r2SCAN ΔSCF on r2SCAN+rVV10 geometries run on chlorine-passivated Si(100)-2×1 surface with a single Cl on every dimer atom, I atom (in HfI3; bonded to Hf; one of 3 alike) of reacted HfI4 (split into ClHfI3 (with Cl from the slab, with no bond to the surface) and I (on Si)), coverage 0.85 per nm² (remark: its lab check passed, but had no case like this; other products may be lower) finished: core-level I 3d5/2 binding energy (from the vacuum level of the adsorbate-free surface, calibrated to one measured line) = 625.40 eV
RPBE ΔSCF on r2SCAN+rVV10 geometries run on Ru(0001) surface with a 1/4 ML p(2×2) oxygen adlayer in hcp hollow sites, I atom (bonded to 3 Ru of the surface) of reacted HI (split into I (on Ru) and H (on Ru)), coverage 0.99 per nm² (remark: its lab check passed, but had no case like this; other products may be lower) finished: core-level I 3d5/2 binding energy (from the Fermi level, calibrated to one measured line) = 619.78 eV
HSE06 ΔSCF on r2SCAN+rVV10 geometries run on amorphous Al2O3 surface at a coverage of 7.2 OH per nm², I atom (bonded to Si; accepting an H bond from O; one of 3 alike) of intact adsorbed SiI4, coverage 0.90 per nm² (remark: its lab check passed, but had no case like this; one small patch, and a learned potential made the glass; the surface is metastable, as it has a lower form; at best metastable, as a reacted form is lower) finished: core-level I 3d5/2 binding energy (from the vacuum level of the adsorbate-free surface, calibrated to one measured line) = 624.42 eV
r2SCAN ΔSCF on r2SCAN+rVV10 geometries run on dried amorphous SiO2, with strained, exposed Si and 1.4 free OH per nm², I atom (in HI2Si; bonded to Si; one of 2 alike) of reacted SiH2I2 (split into HI2Si (on O) and H (on Si)), coverage 0.69 per nm² (remark: its lab check passed, but had no case like this; one small patch, and a learned potential made the glass; the surface is metastable, as it has a lower form; other products may be lower) finished: core-level I 3d5/2 binding energy (from the vacuum level of the adsorbate-free surface, calibrated to one measured line) = 625.97 eV
r2SCAN ΔSCF on r2SCAN+rVV10 geometries run on clean NiSi(010) surface (indexed in Pnma with b as the shortest axis), I atom (bonded to Si of the surface) of reacted HI (split into I (on Si) and H (on Si)), coverage 0.89 per nm² (remark: its lab check passed, but had no case like this; the thin slab distorts; the surface is metastable, as it has a lower form; other products may be lower) finished: core-level I 3d5/2 binding energy (from the Fermi level, calibrated to one measured line) = 619.21 eV
PBEsol ΔSCF on r2SCAN+rVV10 geometries run on hydroxylated (-111) face of monoclinic-phase HfO2 bearing 2.3 terminal and 2.3 bridging OH groups per square nanometer, I atom (bonded to Hf, and to Hf of the surface; one of 3 alike) of intact adsorbed HfI4, coverage 0.76 per nm² (remark: its lab check passed, but had no case like this; at best metastable, as a reacted form is lower; a bond of the surface opens) finished: core-level I 3d5/2 binding energy (from the vacuum level of the adsorbate-free surface, calibrated to one measured line) = 624.75 eV
r2SCAN ΔSCF on r2SCAN+rVV10 geometries run on bare Cu(111), I atom (in ISi; bonded to Si) of reacted SiI4 (split into ISi (on Cu) and 3 × I (on Cu)), coverage 1.14 per nm² (remark: its lab check passed, but had no case like this; other products may be lower; a charge-transfer final state, so the main line may lie higher) finished: core-level I 3d5/2 binding energy (from the Fermi level, calibrated to one measured line) = 619.58 eV
PBEsol ΔSCF on r2SCAN+rVV10 geometries run on bare NiAl(110), I atom (in I3Ti; bonded to Ti, and to Ni of the surface) of reacted TiI4 (split into I3Ti (on Ni) and I (on Al and Ni)), coverage 1.08 per nm² (remark: its lab check passed, but had no case like this; other products may be lower) finished: core-level I 3d5/2 binding energy (from the Fermi level, calibrated to one measured line) = 619.82 eV
RPBE ΔSCF on r2SCAN+rVV10 geometries run on Ir(111)-(2×2) with 0.25 ML of O in fcc sites, I atom (in HfI3; bonded to Hf) of reacted HfI4 (split into HfI3 (on Ir and O) and I (on Ir)), coverage 0.98 per nm² (remark: its lab check passed, but had no case like this; other products may be lower; a charge-transfer final state, so the main line may lie higher) finished: core-level I 3d5/2 binding energy (from the Fermi level, calibrated to one measured line) = 618.90 eV
r2SCAN ΔSCF on r2SCAN+rVV10 geometries run on gaseous gallium triiodide (GaI3), I atom (bonded to Ga; one of 3 alike), isolated molecule (remark: its lab check passed, but lacked some of these elements) finished: core-level I 3d5/2 binding energy (from the vacuum level, calibrated to one measured line) = 626.50 eV, core-level I 3d5/2 binding-energy shift (relative to I bonded to H in gaseous HI) = -1.06 eV, initial-state part of the I 3d5/2 shift (relative to I bonded to H in gaseous HI) = 0.10 eV, final-state (screening) part of the I 3d5/2 shift (relative to I bonded to H in gaseous HI) = -1.16 eV
PBEsol ΔSCF on r2SCAN+rVV10 geometries run on bare TiN(100), I atom (bonded to C, and to Ti of the surface) of intact adsorbed EtI, coverage 0.86 per nm² (remark: its lab check passed, but had no case like this) finished: core-level I 3d5/2 binding energy (from the Fermi level, calibrated to one measured line) = 620.74 eV
r2SCAN ΔSCF on r2SCAN+rVV10 geometries run on bare CoSi2(111), ending in a Si-Co-Si trilayer, I atom (bonded to Si, and to Co of the surface) of intact adsorbed SiH2I2, coverage 0.91 per nm² (remark: its lab check passed, but had no case like this; at best metastable, as a reacted form is lower) finished: core-level I 3d5/2 binding energy (from the Fermi level, calibrated to one measured line) = 620.46 eV